Simulation summary

tetragonal BaAl2ZrO6 (space group P4/mmm) by PBE => electron effective mass m* 0.60 mₑ
trigonal Ga3AlAs4 (space group P3m1) by LDA => electron effective mass m* 0.06 mₑ